Calculated properties

BaThZn2Si2 (space group No. 164); r2SCAN; net spin moment 0.00 Bohr magnetons per atom
H2TeO4 (100) (space group No. 14); r2SCAN+rVV10; surface energy σ 0.25 J m-2
CaSn3Te4 (space group No. 217), neutral vacancy on the Ca sublattice; r2SCAN; change in net spin moment caused by a single vacancy 0.00 Bohr magnetons
In17PaMo2TcO36 (space group No. 1), carriers: electrons; HSE06 (remark: without spin-orbit coupling); minimum vertical separation between the two lowest conduction bands near the CBM (HSE06, up to 5 eV) 0.04 eV
LiZn6Mo16TcO56 (space group P1); r2SCAN (remark: the magnetic order is undecided); max. atomic moment 2.10 Bohr magnetons
Ni4Ga3Sb (110) (space group No. 229); RPBE (remark: relaxed again to a volume 9% larger than its try's); H adsorption energy (RPBE) 0.03 eV
Zn2Fe3RhO8 (space group No. 166), gap: HSE06, wavelength: 589, thickness: 500; an independent-particle absorption spectrum (r2SCAN+U, shifted to HSE06's gap); theoretical optical absorption edge minus bandgap 0.02 eV; refractive index at a wavelength of 589 nm 2.39; birefringence Δn at 589 nm 0.143
Ga2SbAs (space group No. 33); r2SCAN+rVV10; crystal density 5.52 g/cm³; decomposition energy (negative if stable) 26 meV/atom; atomization energy per atom 3.28 eV atom⁻¹
Ba4Pt6O19 (100) (space group No. 197); r2SCAN; surface energy σ 1.17 J m-2
TiTa6CrP8 (205) (space group No. 35), spin polarization neglected; PBEsol; surface energy σ 2.51 J m-2
GeSi2C3 (310) (space group No. 36); r2SCAN+rVV10; surface energy σ 2.66 J m-2
pyrite IrSe2 (100); r2SCAN; work function 4.96 eV